DFT results

[r2SCAN + harmonic transition-state theory] vanadium disilicide in P6₂22, interstitial N (Nᵢ) diffusion, highest-D direction, (001) in-plane (remark: not checked against measurements): log10 of the diffusion coefficient in m²/s at 100 °C = -17.4, log10 of the diffusion coefficient in m²/s at 400 °C = -12.6, log10 of the diffusion coefficient in m²/s at 800 °C = -10.3, diffusion E_a (local Arrhenius slope, 400 °C) = 0.80 eV, common logarithm of the diffusion frequency factor D₀ in m²/s at 400 °C = -6.6
[hybrid DFT (HSE06)] carbon in Fd3̄m, Ge–Mg defect pair (Ge_C–Mg_C), ground-state configuration in each charge state: change in defect formation energy at -1.5% volumetric strain under hydrostatic deformation, charge state 0 = 767 meV, change in defect formation energy at +1.5% volumetric strain under hydrostatic deformation, charge state 0 = -753 meV, E_f(ε) − E_f(0) for charge state q = 0, biaxial strain ε = -2% in the (001) plane, most favorable orientation = 1802 meV, E_f(ε) − E_f(0) for charge state q = 0, biaxial strain ε = +2% in the (001) plane, most favorable orientation = -1766 meV, change in defect formation energy at -1% strain under uniaxial stress along [110] for charge state 0, most favorable orientation = 261 meV, change in defect formation energy at +1% strain under uniaxial stress along [110] for charge state 0, most favorable orientation = -613 meV